PBEsol predicts that RbTaSCl₄ (space group #5) ((010)-plane biaxial strain: -2%) has an energy relative to the unstrained cell of 1.351 meV/atom and a mean in-plane stress, positive in tension of -0.416 GPa. PET-OMAD-S+D3(BJ) (machine-learned potential) predicts that Ga3TeSe2 (space group Cm) (+1% biaxial strain in the (001) plane) has an energy relative to the unstrained cell of 1.113 meV/atom and a mean in-plane stress, positive in tension of 0.702 GPa. PET-OMat-S (machine-learned potential) predicts that Sc₃GaAlN₅ (space group #160) (-1.5% [0001] uniaxial strain) has an energy relative to the unstrained cell of 2.476 meV/atom and a uniaxial stress, positive in tension of -3.895 GPa. SevenNet-l3i5+D3(BJ) (machine-learned potential) gives α-HgS (sheared by +1.5% between the [0001] and [1-100] axes) an energy relative to the unstrained cell of 0.337 meV/atom and a shear stress of 0.301 GPa. PET-OMAD-S (machine-learned potential) predicts that α′-Ag₃In (space group #221) (+0.5% [111] uniaxial strain) has an energy relative to the unstrained cell of 0.104 meV/atom and a uniaxial stress, positive in tension of 0.410 GPa. PET-OMat-S (machine-learned potential) gives Ti₃Co₂Cu (space group #123) ((001) plane strained biaxially by +3%, remaining dimensions unchanged) an energy relative to the unstrained cell of 22.30 meV/atom and a mean in-plane stress, positive in tension of 8.409 GPa. PBEsol gives MnIr₂ (space group #65) (uniaxial ε_[010] = +3.6%, ε⊥ = 0) (remark: doubtful: two programs disagree under PBEsol) an energy relative to the unstrained cell of 16.37 meV/atom and a uniaxial stress, positive in tension of 12.13 GPa. optB88-vdW gives ceria (CeO₂) (space group #225) (sheared by +3% between the [001] and [110] axes) an energy relative to the unstrained cell of 0.658 meV/atom and a shear stress of 0.588 GPa. r²SCAN+D3(BJ)-ATM predicts that Cd3Zn3S2Se4 (space group P3m1) (-0.8% uniaxial strain along [1-100]) has an energy relative to the unstrained cell of 0.275 meV/atom and a uniaxial stress, positive in tension of -0.452 GPa. r2SCAN gives TaNbCuAl₃ (space group #160) (+1% [1-100] uniaxial strain) an energy relative to the unstrained cell of 1.421 meV/atom and a uniaxial stress, positive in tension of 3.001 GPa. BEEF-vdW gives β-MoSi2 (space group P6222) (+1.2% biaxial strain in the (10-10) plane) an energy relative to the unstrained cell of 5.575 meV/atom and a mean in-plane stress, positive in tension of 5.619 GPa. PBEsol gives β-cristobalite SiO2 (space group I-42d) (+1% uniaxial strain along [110]) an energy relative to the unstrained cell of 0.084 meV/atom and a uniaxial stress, positive in tension of 0.468 GPa. PET-OMAD-S+D3(BJ) (machine-learned potential) predicts that ordered Mg₀.₄Cd₀.₆S (space group #166) ((10-10)-plane biaxial strain: +2%) has an energy relative to the unstrained cell of 6.709 meV/atom and a mean in-plane stress, positive in tension of 2.896 GPa. MACE-MPA-0 (machine-learned potential) predicts that cubic double perovskite Sr₂AlNbO₆ ((001)-plane biaxial strain: +1%) has an energy relative to the unstrained cell of 2.217 meV/atom and a mean in-plane stress, positive in tension of 2.849 GPa. GFN1-xTB (tight binding) predicts that InGa₄P₂As₃ (space group #160) ((0001)-plane biaxial strain: +2.4%) has an energy relative to the unstrained cell of 10.39 meV/atom and a mean in-plane stress, positive in tension of 2.844 GPa. WC predicts that ordered CaSe₀.₈Te₀.₂ (space group #87) ((001)-plane biaxial strain: -1%) has an energy relative to the unstrained cell of 2.212 meV/atom and a mean in-plane stress, positive in tension of -1.323 GPa. PET-MAD-S 1.6 (machine-learned potential) predicts that Au₄Ag₂ZnCd (space group #139) (+1% [110] uniaxial strain) has an energy relative to the unstrained cell of 0.198 meV/atom and a uniaxial stress, positive in tension of 0.349 GPa. TPSS predicts that Al₂NP (space group #31) ((001)-plane biaxial strain: -1.5%) has an energy relative to the unstrained cell of 6.331 meV/atom and a mean in-plane stress, positive in tension of -4.653 GPa. PBEsol gives K₂TlTaSe₄ (space group #121) ((001) plane strained biaxially by -3.6%, remaining dimensions unchanged) an energy relative to the unstrained cell of 11.97 meV/atom and a mean in-plane stress, positive in tension of -1.903 GPa. r²SCAN+D4 gives Cd₅ZnSeS₃Te₂ (space group #8) ((010) plane strained biaxially by -3%, remaining dimensions unchanged) an energy relative to the unstrained cell of 19.79 meV/atom and a mean in-plane stress, positive in tension of -4.027 GPa. r2SCAN gives SrZnOTe (space group #186) ((10-10)-plane biaxial strain: +1.5%) an energy relative to the unstrained cell of 2.882 meV/atom and a mean in-plane stress, positive in tension of 1.285 GPa. r2SCAN gives ordered Ge₀.₅Si₀.₅O₂ (space group #65) ((001)-plane biaxial strain: -1%) an energy relative to the unstrained cell of 3.018 meV/atom and a mean in-plane stress, positive in tension of -5.161 GPa. r2SCAN predicts that TiAu₄ (space group #87) ((110)-plane biaxial strain: +2.4%) has an energy relative to the unstrained cell of 10.57 meV/atom and a mean in-plane stress, positive in tension of 4.032 GPa. PET-OMAD-S (machine-learned potential) predicts that ZrSiC2 (space group P3m1) (+1.2% biaxial strain in the (0001) plane) has an energy relative to the unstrained cell of 2.649 meV/atom and a mean in-plane stress, positive in tension of 2.590 GPa.